First-principles data

Sc2Cu2Ga in P4/mbm, -1.2% uniaxial strain along [110] by DFT (PBEsol) (remark: doubtful) → DOS within ~0.2 eV of E$_{F}$ 0.724 states/eV per atom, E(ε) − E(0) 0.768 meV per atom